Compound & Symmetry & Functional & Result \\
\hline
FeNdSi & P4/nmm & r2SCAN+rVV10 & shear modulus 40 GPa; Young's modulus E 103 GPa \\
DyS3Sc(101) surface & Pnma & r2SCAN+rVV10 & surface formation energy 0.96 J/m² \\